We ran r2SCAN+rVV10 on the reaction O-SiH3* + AcOH → O-SiH2(OAc)* + H2 (co-reactant's ligand exchange; following O-H* + SiH3(NiPr2) → O-SiH3* + HNiPr2; the grafted Si is bonded to one O of the surface) on α-cristobalite SiO2(101) at a hydroxyl coverage of 4.9 nm⁻² (one OH per silanol Si) (1.63 nm² supercell) and found that its H–H separation in the transition state (bond formed in the reaction) is 1.14 Å, its saddle-point distance R(Si···O) of the bond formed in the reaction is 1.89 Å, its TS bond length of the scissile O-H bond is 1.09 Å, its TS bond length of the scissile Si-H bond is 1.61 Å and its imaginary wavenumber of the transition state (lower limit) is 266 1/cm.